DFT results

alpha-quartz SiO2 (space group P3121), (0001) surface, 5.5 Å film; PBE0@PBE; electron affinity 3.84 eV; vs expt.: SiO2 (phase not stated): electron affinity = 0.9 eV
Ba4Mg2In2Si3Ge (space group Fmm2, No. 42), neutral Va_{In}, 24-atom cell, from the pure elements; PBEsol; defect formation energy 1.59 eV
InAl5N3P3 (space group P1); PBEsol; calculated band gap 0.00 eV
MoSSe (space group P-6m2), neutral Se-on-Mo antisite (next to 6 Se), 24-atom cell, from the pure elements; PET-OMat-S (machine-learned potential) (remark: doubtful: it includes the strain energy of another functional's geometry); defect formation energy 5.25 eV
CsBiO3 (space group Pm-3m, No. 221); PBEsol; lattice constant a 4.334 Å; density 7.953 g/cm³; mean distance to the nearest neighbour 2.347 Å; mean distance from Cs to its 12 nearest neighbours 3.065 Å
SrSi (space group Cmcm, No. 63), (1 0 0) facet, 9.4 Å film; rev-vdW-DF2; calculated band gap 0.00 eV
Sr3Nb2TiO9 (space group P-3m1, No. 164), neutral Va_{Sr} (site 1 of 2), 30-atom cell, from the pure elements; SevenNet-0 (machine-learned potential); defect formation energy 2.83 eV
ZrOSe (space group P4/nmm, No. 129); GLLB-SC; calculated band gap 1.44 eV